Computed values

formula  space group  functional  electrons per atom (filled shells, Pu 6d)  electrons per atom (filled shells, Pu 5f)  band centre from the Fermi level (filled shells, Pu 5f) [eV]  electrons per atom (filled shells, S 3p)  band centre from the Fermi level (filled shells, S 3p) [eV]
Np2 Pu1 S6 Tl2  #12  r2SCAN+rVV10  2.2  5.2  -1.41  4.5  -2.98